{"formula": "SrCa3Rh", "sg": "No. 2", "xc": "HSE06", "density of states N(E) averaged over approximately EF ± 0.4 eV [states/eV per atom]": 0.563}
{"formula": "Ca4HfNb3N8", "sg": "No. 166", "case": "H_{i}×, 32-atom supercell", "xc": "HSE06", "density of states N(E) averaged over approximately EF ± 0.4 eV [states/eV per atom]": 0.208}
{"formula": "TaW7", "sg": "No. 200", "case": "Hf_{Ta}, substituted fraction x = 1/8", "xc": "r2SCAN", "remark": "doubtful", "density of states N(E) averaged over approximately EF ± 0.4 eV [states/eV per atom]": 0.489}
{"formula": "Ta4AlC3 MAX phase", "case": "Na_{Ta} (3-fold site), Na doping level: 12.5%", "xc": "HISS", "density of states N(E) averaged over approximately EF ± 0.4 eV [states/eV per atom]": 0.250}